DFT results

Q: What does r2SCAN give for AuScO2 [R-3m, #166]?
A: The modulus of the oxygen nuclear quadrupole coupling e²Qq/h is 4.69 MHz and the highest nuclear quadrupole resonance frequency of oxygen is 1.41 MHz.